DFT results

According to PBEsol, the point defect Rh_W in scheelite CaWO₄ (dopant: Rh, 25%) has a cell spin magnetic moment of 1 μ_B and a largest atomic spin magnetic moment of 0.353 μ_B.